Simulation summary

At the r²SCAN level, MgInF3 (magnesium indium fluoride) (space group Pm-3m) shows a K/μ of 2.02, a longitudinal wave velocity of 5.19 km/s, a sound velocity vT (shear mode) of 2.83 km/s, a mean acoustic wave velocity of 3.16 km/s, a Debye temperature θD of 395 K and a κ_min of 1.1 W m⁻¹ K⁻¹.

According to r²SCAN, SrB4O6F2 (space group P-1) has a K/μ of 1.09, a longitudinal wave velocity of 4.63 km/s, a sound velocity vT (shear mode) of 2.97 km/s, a mean acoustic wave velocity of 3.27 km/s, a Debye temperature θD of 422 K and a κ_min of 1.1 W m⁻¹ K⁻¹.

According to r²SCAN, Cu2MnGeS4 (space group Pmn21) has a K/μ of 2.61, a longitudinal wave velocity of 5.28 km/s, a sound velocity vT (shear mode) of 2.66 km/s, a mean acoustic wave velocity of 2.98 km/s, a Debye temperature θD of 333 K and a κ_min of 0.83 W m⁻¹ K⁻¹.

At the r²SCAN level, Rb4LiZn3F12 (rubidium lithium zinc fluoride) (space group Im-3m) (remark: metallic, and in good metals electrons carry most of the heat) shows a K/μ of 2.01, a longitudinal wave velocity of 4.69 km/s, a sound velocity vT (shear mode) of 2.56 km/s, a mean acoustic wave velocity of 2.86 km/s, a Debye temperature θD of 355 K and a κ_min of 0.95 W m⁻¹ K⁻¹.

At the r²SCAN level, BaPdIn2 intermetallic (space group Cmcm) (remark: metallic, and in good metals electrons carry most of the heat) shows a K/μ of 2.08, a longitudinal wave velocity of 3.20 km/s, a sound velocity vT (shear mode) of 1.73 km/s, a mean acoustic wave velocity of 1.93 km/s, a Debye temperature θD of 191 K and a κ_min of 0.41 W m⁻¹ K⁻¹.

At the r²SCAN level, YScRuO6 (yttrium scandium ruthenium oxide) (space group P-31c) shows a K/μ of 2.29, a longitudinal wave velocity of 7.05 km/s, a sound velocity vT (shear mode) of 3.70 km/s, a mean acoustic wave velocity of 4.14 km/s, a Debye temperature θD of 530 K and a κ_min of 1.5 W m⁻¹ K⁻¹.

According to r²SCAN, VPd9In2 intermetallic (space group P4/mmm) (remark: metallic, and in good metals electrons carry most of the heat) has a K/μ of 2.91, a longitudinal wave velocity of 4.66 km/s, a sound velocity vT (shear mode) of 2.26 km/s, a mean acoustic wave velocity of 2.54 km/s, a Debye temperature θD of 304 K and a κ_min of 0.82 W m⁻¹ K⁻¹.

At the r²SCAN level, V2CrCoIr2Al2 (space group P-4m2) (remark: metallic, and in good metals electrons carry most of the heat) shows a K/μ of 1.79, a longitudinal wave velocity of 5.95 km/s, a sound velocity vT (shear mode) of 3.37 km/s, a mean acoustic wave velocity of 3.75 km/s, a Debye temperature θD of 473 K and a κ_min of 1.3 W m⁻¹ K⁻¹.